Within MACE-MPA-0 (machine-learned potential), YNi2Zn intermetallic in Pmma, orthorhombic is found to have a formation energy of -0.4 eV per atom.

BeHg4Te5 in I-4 was studied in PBEsol, where its formation energy equals -0.2 eV per atom.

Within rMS-RPBEl, Ba4Ta2O9 in P63/m (remark: doubtful: it includes the strain energy of another functional's geometry) is found to have a formation energy of -2.8 eV per atom.

Within r2SCAN+SOC, Pt5Ag4 intermetallic in I4/mmm, tetragonal is found to have a formation energy of 0.0 eV per atom.